| Crystal | Functional | Shortest distance across [Å] | Interface dipole [eV] |
|---|---|---|---|
| monoclinic Al2Ge2O7 (100) with a D022 NbGa3 (101) overlayer | r2SCAN+rVV10 | 1.84 | -0.669 |
| Pm-3m MgPd(110) on Cc Cu2GeS3(010) | r2SCAN+rVV10 | 2.43 | -0.638 |
| cubic KCl (100) with a tetragonal Ta2Ni (211) overlayer | r2SCAN+rVV10 | 2.66 | 2.44 |
| Fm-3m Pt(111) on Pnma YCuS2(100) | r2SCAN+rVV10 | 2.26 | 1.22 |